DFT results

amorphous AlF3, reaction Al(C2H5)* + 2 F* → Al vacancy + AlF2(C2H5)(g) at a top Al atom (originally bonded to 5 F), A = 1.39 nm² per surface cell
functional: RPBE//r2SCAN+rVV10
remark: not checked against measurements; one site of one small amorphous model
E_des of the etch product: 2.22 eV

SrF2 (111) surface, reaction Sr(Me2amd)2* → Sr vacancy + Sr(Me2amd)2(g) (Me2amd = N,N'-dimethylacetamidinate) at a top Sr atom (originally bonded to 7 F), A = 1.29 nm² per surface cell
functional: RPBE//r2SCAN+rVV10
remark: not checked against measurements
E_des of the etch product: 2.02 eV